First-principles data

Calculations on aqueous [Fe(C2O4)3]³⁻ (octahedral, sextet, ligand bound by 6 carboxyl O; ligand, in any protonation state: oxalate) with B3LYP-D4/C-PCM with 12 explicit outer waters yield an average Fe–O(carboxyl) bond length of 2.032 angstrom, a number of H-bonds donated to outer-shell waters of 0.00 and a number of H-bonds accepted from outer-shell waters of 11. Calculations on the Sr-Rh compound Sr₂Rh in Fm-3m (geometry optimized at the r²SCAN level) with PBEsol + Boltzmann transport with a constant mean free path (remark: the same calculation in r2SCAN missed its lab check; the lattice has imaginary phonons at 295 K in one or more functionals) yield an ordinary RH (295 K, B → 0) of -1.04 ×10⁻¹⁰ m³/C.